DFT results

Crystal & Case & Method & V$_{rel}$ (q = +1, E$_{F}$ = VBM) [Å3] & Relaxation volume ΔV$_{rel}$ of the +1 charge state, Fermi energy at the conduction band edge [Å3] & Linear strain dependence of the formation energy under in-plane biaxial tension on (001), defect charge +1, Fermi level pinned at the valence band edge [meV/%] & dE_f/dε for uniaxial stress ∥ [110] (ε > 0 in tension, q = +1, E$_{F}$ = E$_{VBM}$, min. over orientations) [meV/%] & max ∂E$_{form}$/∂ε for [110] uniaxial stress, tension positive, maximum taken over orientations, charge state q = +1, ε$_{F}$ = VBM [meV/%] \\
\hline
c-Si & F at an interstitial site (F$_{i}$), ground-state configuration in each charge state & DFT (r2SCAN) & 13.6 & 10.8 & -104 & -94 & -4 \\